At the GGA-PBEsol level, titanium niobium carbide (Ti3NbC2) (space group #166) shows a resistivity ρ at 300 K of 32.8 μΩ·cm. According to r²SCAN, AcAg2BS4 (space group #23) has an effective mass of electrons of 0.56 m₀. At the HSE level, Pt6AuMn intermetallic (space group #225) (remark: not the ground state) shows a magnetic moment of 0.83 μ_B/atom. At the r²SCAN level, La3Sb2Te (space group P-3m1) shows an elastic constant C33 of 80.38 GPa, an elastic constant C44 of 46.27 GPa, a Voigt-Reuss-Hill Poisson ratio ν_VRH of 0.262, a longitudinal acoustic velocity (polycrystalline average) of 3.958 km/s, a S-wave velocity of the polycrystalline material of 2.248 km/s and an elastic Debye temperature θD of 227.4 K.